DFT results

rhombohedral Ba$_2$BiO$_6$Ta was studied in HSE06+BSE, where its refractive index at λ = 589 nm from the Bethe–Salpeter equation equals 2.451.

Within HSE06+BSE, H$_3$ISi (space group Pmn2$_1$) (P = 3 GPa) is found to have a refractive index at λ = 589 nm from the Bethe–Salpeter equation of 2.228.

Within HSE06+BSE, Sr2SnO4 (space group Cmce) (-3% biaxial strain in the (100) plane) is found to have a refractive index at λ = 589 nm from the Bethe–Salpeter equation of 2.004.

calcium oxide (CaO) (space group Cmcm) was studied in HSE06+BSE, where its refractive index at λ = 589 nm from the Bethe–Salpeter equation equals 1.999. Experiment gives CaO (cubic, Fm-3m) a refractive index of 1.838 (at 589 nm, 298 K).

Within G0W0+BSE, silver metaborate (AgBO$_2$) (space group C2/m) is found to have a refractive index at λ = 589 nm from the Bethe–Salpeter equation of 1.881.

Cl$_2$HgO$_2$PbSn (space group Cm) was studied in HSE06+BSE, where its refractive index at λ = 589 nm from the Bethe–Salpeter equation equals 2.499.

Within HSE06+BSE, calcium magnesium oxide (CaMgO$_2$) (space group Pmmn) ((001) plane strained biaxially by +2.4%, remaining dimensions unchanged) is found to have a refractive index at λ = 589 nm from the Bethe–Salpeter equation of 1.967.

Sr2SSe (space group P4/mmm) was studied in HSE06+BSE, where its refractive index at λ = 589 nm from the Bethe–Salpeter equation equals 2.466.

CsRbMg2Cl6 (space group Fm-3m) was studied in HSE06+BSE, where its refractive index at λ = 589 nm from the Bethe–Salpeter equation equals 1.848.

GaAlN2 (space group P4/nmm) (at 8 GPa) was studied in HSE06+BSE, where its refractive index at λ = 589 nm from the Bethe–Salpeter equation equals 2.440.

Within HSE06+BSE, AgPbBr3 (space group Pm) (+2.4% biaxial strain in the (001) plane, other dimensions held) is found to have a refractive index at λ = 589 nm from the Bethe–Salpeter equation of 2.343.

Within HSE06+BSE, ordered Ba$_{0.75}$Sr$_{0.25}$O (space group Pm$\bar{3}$m) (+3% [110]/[001] shear strain) is found to have a refractive index at λ = 589 nm from the Bethe–Salpeter equation of 2.074.

ZnSiN2 (space group I-42d) (+3% biaxial strain in the (110) plane) was studied in HSE06+BSE, where its refractive index at λ = 589 nm from the Bethe–Salpeter equation equals 2.339. Experiment gives ZnSiN2 (Pna21) a refractive index of 2.205 (film, at 676.4 nm, along c, TE max guided mode, assumed to be n_z).

Within HSE06+BSE, CaSnSi2O7 (space group C2) is found to have a refractive index at λ = 589 nm from the Bethe–Salpeter equation of 1.826.

Ca$_2$O$_8$Sn$_3$ (space group C2/m) (uniaxial strain ∥ [010]: +2%) was studied in HSE06+BSE, where its refractive index at λ = 589 nm from the Bethe–Salpeter equation equals 1.955.

Within HSE06+BSE, ordered Mg$_{0.75}$Zn$_{0.25}$O (space group C2/m) is found to have a refractive index at λ = 589 nm from the Bethe–Salpeter equation of 1.908.

Within HSE06+BSE, O$_4$PbZr (space group I4$_1$/a) is found to have a refractive index at λ = 589 nm from the Bethe–Salpeter equation of 2.631.

Within HSE06+BSE, HfO$_3$Zn (space group R3c) (cell parameters taken from ZnTiO$_3$) is found to have a refractive index at λ = 589 nm from the Bethe–Salpeter equation of 2.139.

RbCsTe (space group P4/nmm) was studied in G0W0+BSE, where its refractive index at λ = 589 nm from the Bethe–Salpeter equation equals 2.200.

Within HSE06+BSE, magnesium oxide (MgO) (space group Fm$\bar{3}$m) (uniaxially strained by +1.5% along [111], zero transverse strain) is found to have a refractive index at λ = 589 nm from the Bethe–Salpeter equation of 1.859. In experiments on unstrained MgO (fcc, Fm-3m), the refractive index is 1.736 (at 589 nm).

Bi$_2$FGaO$_4$ (space group C2/m) was studied in HSE06+BSE, where its refractive index at λ = 589 nm from the Bethe–Salpeter equation equals 2.526.

Within G0W0+BSE, wurtzite MgSe (space group P63mc) (+2% biaxial strain in the (0001) plane) is found to have a refractive index at λ = 589 nm from the Bethe–Salpeter equation of 2.219. Experiment gives unstrained MgSe (phase not stated) a refractive index of 2.44 (at 589 nm).

ordered Sc$_{0.25}$Ga$_{0.25}$Al$_{0.5}$N (space group P$\bar{4}$2m) (uniaxial strain ∥ [001]: -4.5%) was studied in HSE06+BSE, where its refractive index at λ = 589 nm from the Bethe–Salpeter equation equals 2.426.

Sc2InAlN4 (space group Pm) (+1% biaxial strain in the (010) plane) was studied in G0W0+BSE, where its refractive index at λ = 589 nm from the Bethe–Salpeter equation equals 2.622.